Compound, Space group, lab value, Theory, Result
W4CrFePtCu, P-1, -, r2SCAN meta-GGA, crystal density 15.63 g/cm³; energy relative to the most stable decomposition products 91 meV per atom; N(EF) 0.50 per eV per atom
Ta5N3, Cm, -, r2SCAN meta-GGA, crystal density 15.30 g/cm³; energy relative to the most stable decomposition products 53 meV per atom; E_coh per atom 7.83 eV atom⁻¹; N(EF) 0.33 per eV per atom
Ti3BO, Cmcm, -, r2SCAN meta-GGA, crystal density 4.94 g/cm³; energy relative to the most stable decomposition products 18 meV per atom; E_coh per atom 6.15 eV atom⁻¹; N(EF) 0.62 per eV per atom
GeRuO3, Pmn21, -, r2SCAN meta-GGA, crystal density 7.22 g/cm³; energy relative to the most stable decomposition products 93 meV per atom; E_coh per atom 5.10 eV atom⁻¹; N(EF) 0.23 per eV per atom
Ru2VB, I-4, -, r2SCAN meta-GGA, crystal density 9.53 g/cm³; energy relative to the most stable decomposition products 135 meV per atom; E_coh per atom 6.19 eV atom⁻¹; N(EF) 0.71 per eV per atom
VRu2O4F2, Pbcn, -, r2SCAN+U, crystal density 6.01 g/cm³; energy relative to the most stable decomposition products 99 meV per atom; N(EF) 0.38 per eV per atom
Li2AuSb, F-43m, -, r2SCAN+rVV10, crystal density 7.94 g/cm³; energy relative to the most stable decomposition products -1 meV per atom; E_coh per atom 3.01 eV atom⁻¹; N(EF) 0.05 per eV per atom
MnO (manganese(II) oxide), P42/mnm, MnO (Fm-3m): density 5.44 g/cm³ (given as specific gravity), r2SCAN+U, crystal density 4.23 g/cm³; energy relative to the most stable decomposition products 36 meV per atom